DFT results

NbWTaS6, sheet
functional: LDA
near-Fermi-level density of states (DOS, window half-width ≈ 0.2 eV): 0.333 states/eV per atom

vanadium disulfide, sheet, +0.8% biaxial strain in its plane
functional: LDA
near-Fermi-level density of states (DOS, window half-width ≈ 0.2 eV): 0.769 states/eV per atom
energy difference ΔE with respect to the unstrained lattice: 1.264 meV per atom
avg. in-plane σ2D (tension > 0): 0.922 N/m

Fe4N (space group Pm-3m), no spin
functional: WC
near-Fermi-level density of states (DOS, window half-width ≈ 0.2 eV): 2.096 states/eV per atom

Ag2MnSnS4 (space group I-42m), +2% biaxial strain in the (001) plane
functional: GGA-PBEsol
remark: doubtful
near-Fermi-level density of states (DOS, window half-width ≈ 0.2 eV): 0.091 states/eV per atom
near-EF spin polarization: 20.55 %

Cu3Al (space group Pmm2), on the lattice of NiCu3
functional: rSCAN
near-Fermi-level density of states (DOS, window half-width ≈ 0.2 eV): 0.279 states/eV per atom

HfV2CN2 (space group P3m1)
functional: WC
near-Fermi-level density of states (DOS, window half-width ≈ 0.2 eV): 0.584 states/eV per atom

SnPt2Co2Sb (space group R3m)
functional: SCAN
near-Fermi-level density of states (DOS, window half-width ≈ 0.2 eV): 0.442 states/eV per atom
near-EF spin polarization: -17.72 %
maximum local spin moment: 2.100 μB

PdPtSi2 (space group Pmc2_1), +4.5% shear strain between [010] and [100]
functional: WC
near-Fermi-level density of states (DOS, window half-width ≈ 0.2 eV): 0.265 states/eV per atom

Si2CSn (space group Pmm2)
functional: GGA-PBEsol
near-Fermi-level density of states (DOS, window half-width ≈ 0.2 eV): 0.256 states/eV per atom
average band velocity magnitude at EF: 8.560 10⁵ m/s

ordered ReS1.5Te0.5 (space group P3m1), on the lattice of Nb2S3Te
functional: PBE+D3(BJ)
near-Fermi-level density of states (DOS, window half-width ≈ 0.2 eV): 0.872 states/eV per atom

ZrSSe (space group P-6m2)
functional: PBE+D3(BJ)
remark: doubtful
near-Fermi-level density of states (DOS, window half-width ≈ 0.2 eV): 0.227 states/eV per atom

Mn6InGaC2 (space group P4/mmm), -3% biaxial strain in the (001) plane
functional: TPSS
near-Fermi-level density of states (DOS, window half-width ≈ 0.2 eV): 0.594 states/eV per atom
near-EF spin polarization: -53.11 %
maximum local spin moment: 2.716 μB

NiCoRuSi6 (space group P3m1), +1% biaxial strain in the (0001) plane
functional: GGA-PBE
near-Fermi-level density of states (DOS, window half-width ≈ 0.2 eV): 0.361 states/eV per atom

RuFeCr2N (space group P4/mmm), at 3 GPa
functional: r²SCAN
near-Fermi-level density of states (DOS, window half-width ≈ 0.2 eV): 1.114 states/eV per atom

PdNiGe2 (space group Pmn21), -2.4% biaxial strain in the (001) plane
functional: GGA-PBEsol
near-Fermi-level density of states (DOS, window half-width ≈ 0.2 eV): 0.329 states/eV per atom
energy difference ΔE with respect to the unstrained lattice: 11.25 meV per atom
mean in-plane normal stress in the tension-positive convention: -5.051 GPa

hcp cadmium (space group P6_3/mmc), +0.75% uniaxial strain along [11-20]
functional: LDA
near-Fermi-level density of states (DOS, window half-width ≈ 0.2 eV): 0.295 states/eV per atom
average band velocity magnitude at EF: 11.81 10⁵ m/s

titanium aluminide (space group P4/nmm)
functional: GGA-PBEsol
near-Fermi-level density of states (DOS, window half-width ≈ 0.2 eV): 0.919 states/eV per atom
average band velocity magnitude at EF: 2.674 10⁵ m/s

Mo2W5 (space group Fmmm), +3.6% uniaxial strain along [010]
functional: r²SCAN
near-Fermi-level density of states (DOS, window half-width ≈ 0.2 eV): 0.474 states/eV per atom
energy difference ΔE with respect to the unstrained lattice: 23.03 meV per atom
longitudinal stress in uniaxial tension (+) or compression (−): 12.88 GPa

CrBaSb2 (space group I4/mmm), -0.75% uniaxial strain along [001]
functional: GGA-PBEsol
near-Fermi-level density of states (DOS, window half-width ≈ 0.2 eV): 0.746 states/eV per atom
maximum local spin moment: 3.004 μB
energy difference ΔE with respect to the unstrained lattice: 0.246 meV per atom
longitudinal stress in uniaxial tension (+) or compression (−): -0.294 GPa

Ge3C (space group P3m1)
functional: WC
near-Fermi-level density of states (DOS, window half-width ≈ 0.2 eV): 0.152 states/eV per atom

GeZr2O6 (space group I4/mmm)
functional: GGA-PBEsol
remark: doubtful
near-Fermi-level density of states (DOS, window half-width ≈ 0.2 eV): 0.018 states/eV per atom

NiCoFe2 (space group Fm-3m), at 12 GPa
functional: revPBE
near-Fermi-level density of states (DOS, window half-width ≈ 0.2 eV): 1.429 states/eV per atom
average band velocity magnitude at EF: 2.027 10⁵ m/s
near-EF spin polarization: -80.03 %
maximum local spin moment: 2.671 μB

In2NSb (space group Cm), -1.2% uniaxial strain along [100]
functional: GGA-PBE
remark: doubtful: the average over energy may be far from the value at the Fermi level itself, and can even change the other way
near-Fermi-level density of states (DOS, window half-width ≈ 0.2 eV): 0.172 states/eV per atom

NiPtFe2 (space group P2/m), +1.5% uniaxial strain along [010]
functional: WC
near-Fermi-level density of states (DOS, window half-width ≈ 0.2 eV): 0.933 states/eV per atom
near-EF spin polarization: -62.83 %
maximum local spin moment: 2.877 μB